Calculated properties

When monoclinic PdNiGe2 (space group P2_1/m) is calculated with DFT-PBEsol, the mean distance from the Pd site to its 10 nearest neighbours is 2.678 Å.
When monoclinic PdNiGeSi (space group P2_1/m) is calculated with DFT-PBEsol, the mean distance from the Pd site to its 10 nearest neighbours is 2.633 Å.
We ran DFT-PBE on monoclinic IrPd7Ge2Si6 (space group Pm) and found that its mean distance from the Pd site to its 10 nearest neighbours is 2.705 Å.
We ran DFT-PBEsol on Co2Pd2GeSi3 (space group Pm) and found that its mean distance from the Pd site to its 10 nearest neighbours is 2.631 Å.
We ran DFT (r2SCAN) on Pd4SiGe3 (space group Pm) and found that its mean distance from the Pd site to its 10 nearest neighbours is 2.723 Å.
We ran DFT-PBE on monoclinic CoPd3Si4 (space group Pm) and found that its mean distance from the Pd site to its 10 nearest neighbours is 2.658 Å.